Within r2SCAN meta-GGA, PdAg2Au3 (space group Fddd) is found to have an atomic volume of 16.9 Å^3/atom.

the Sr-Zn compound Sr6Zn5 (space group Immm) was studied in r2SCAN meta-GGA, where its net spin moment equals 0.00 Bohr magnetons per atom.

the silver neptunium chloride Ag5NpCl12 (space group P-1) was studied in r2SCAN+rVV10, where its computed electronic band gap equals 0.33 eV.

Within r2SCAN meta-GGA, the palladium rhodium sulfide Pd2RhS4 (space group Imma) is found to have an average interband ε₂ between 800 and 2500 nm of 21.

the palladium chromium oxide PdCrO4 (space group Cmcm) was studied in r2SCAN meta-GGA, where its average Bader charge of Pd equals 1.28 e, its average Bader charge of Cr equals 2.16 e and its average Bader charge of O equals -0.86 e.

Pd5Au4Zn (space group P4/mmm) was studied in r2SCAN meta-GGA, where its NN Pd–Zn separation equals 2.58 Å and its NN Pd–Au separation equals 2.81 Å.

Within r2SCAN+rVV10 shifted to the HSE06 gap, C5H5CoN5O3 (space group P-1) is found to have a computed energy difference ΔE (absorption onset minus band gap) of 0.02 eV, a photon energy hν at the 10 per micron onset of direct absorption of 2.99 eV, a 589 nm absorption coefficient due to k-conserving transitions of 0.00 per μm and a maximum theoretical PV efficiency for a 0.5-micrometer-thick absorber (direct absorption only) of 8.5 %.

the Ti-Ni-Zn compound TiNi6Zn (space group P4/mmm) was studied in r2SCAN meta-GGA, where its ρλ along the worst axis equals 13.6 ×10⁻¹⁶ Ω m² and its current spin polarization equals -4 %.